Simulation summary

InPd2Ti2Sb [Fdd2], neutral Pd-on-In antisite defect, 24-atom cell, chemical potentials of the pure elements
functional: DFT (r2SCAN)
defect formation enthalpy ΔH_f: 1.86 eV

(101)-oriented Hf2Ge surface [I4/mcm], film 10.2 angstroms in thickness
functional: SevenNet-0 (machine-learned potential)
E_surf: 1.83 J/m²

(11-20)-oriented La2Cu2GeSn surface [P-6m2], film 6.6 angstroms in thickness
functional: DFT (r2SCAN)
E_surf: 1.28 J/m²

NbPd [C2/m]
functional: MS1
theoretical energy band gap: 0.00 eV

AuHfN [R-3m]
functional: SevenNet-l3i5 (machine-learned potential)
bulk modulus B: 139 GPa

Nb16Y2C9 [R3m], well-separated dopants
functional: r2SCAN-L
near-Fermi-level density of states (DOS, window half-width ≈ 0.4 eV): 0.595 states/eV per atom

La3CoAl3Sn2 [P-62m], (10-10) surface, 6.4 Å film
functional: HSE12s
remark: doubtful
near-Fermi-level density of states (DOS, window half-width ≈ 0.2 eV): 0.654 states/eV per atom

chalcopyrite copper gallium ditelluride [I-42d]
functional: DFT-PBEsol
theoretical largest gap near E_F: 0.338 eV
theoretical HOMO-LUMO gap: 0.338 eV
lab value: band gap = 1.23 eV (chalcopyrite)

stannite copper cadmium germanium selenide, As-for-Ge substitution, substitution level 1/5
functional: hybrid DFT (HSE06)
remark: doubtful
theoretical largest gap near E_F: 0.227 eV
lab value: undoped Cu2CdGeSe4 (α, stannite type, I-42m): band gap = 1.29 eV

Sr5Mg [R32], La substituting for Sr (next to 3 Mg and 9 Sr), 1 in 20
functional: DFT (r2SCAN)
lattice constant a: 7.088 Å
lattice constant c: 20.16 Å
average bond length at the dopant site (12 nearest neighbors): 3.986 Å
ΔV/V (per-atom volumes): -1.950 %

(10-10)-oriented VHf6As2 surface [P-62m], film 19.1 angstroms in thickness
functional: TASK
near-Fermi-level density of states (DOS, window half-width ≈ 0.2 eV): 0.644 states/eV per atom

Ti2HfN [Cmmm]
functional: DFT (r2SCAN)
lattice constant a: 4.600 Å
b-axis length: 8.458 Å
lattice constant c: 3.047 Å
D_calc: 8.075 g cm⁻³
mean nearest-neighbour distance: 2.110 Å
min. internuclear distance: 2.047 Å